At the r2SCAN+rVV10 level, the ligand transfer F* + SiCl3(CH3) → Cl* + SiFCl2(CH3), which hands Cl to a top Al atom (originally bonded to 3 O and 3 F) on surface-fluorinated α-Al₂O₃(0001), 15.3 F nm⁻² (A = 1.37 nm² per surface cell) (remark: not checked against measurements; a surface atom is also pulled from its site; the product has a lower form) shows a reaction energy (from the separated reactants to the separated products) of 2.35 eV and a desorption energy of the gaseous product of 0.63 eV. At the HISS level, hydrogen interstitial (H_i) in amorphous Ga₂O₃ (simulation cell of 180 atoms, sample ID 6, Fermi level at the conduction band bottom, energies vs. ½H₂) (remark: a learned potential made the glass; not checked against measurements; includes a lasting rearrangement of the glass) shows a formation energy at the most stable site (charge -1, as a hydroxyl beside two trapped electrons) of -0.51 eV.